Calculated properties

According to r2SCAN+rVV10, the (121) facet of Al1 Be1 Cd1 Cu1 Te4 [No. 82] has a surface energy of 0.6 J/m².
At the DFT (r2SCAN) level, Li2SrBr4 [C2/m] shows an atomic volume of 29 A^3/atom.
At the DFT (r2SCAN) level, Pb1 Pt8 [No. 166] shows an incompressibility of 224 GPa.
At the DFT (r2SCAN) level, the (001) facet of Au1 O3 V1 [No. 74] (on: cation) shows a ΔE_ads(H₂O) at a metal/metalloid cation site of -0.65 eV.
At the r2SCAN, with faces that a learned potential relaxed and DFT didn't level, Ge4 N16 Ti19 [No. 166] shows a formation energy of a 5 nm nanoparticle from MLIP-relaxed slabs (no DFT relaxation) of -1.497 eV/atom.
At the r2SCAN+U level, LiNbO3-type ZnTiO₃ shows a density ρ of 5.21 g/cm³ and a decomposition energy ΔEd (compound minus competing phases) of 37 meV atom⁻¹. Experiment gives ZnTiO3 (R-3) a density of 5.16 g/cm³.
According to r2SCAN+rVV10, Ba1 Ir1 Sb2 [No. 63] has a shear modulus of elasticity of 35 GPa and a Young's modulus of 91 GPa.
At the DFT (r2SCAN) level, the (10-2) surface of PdRhO4 [P2/m] shows a surface energy of 1.4 J/m².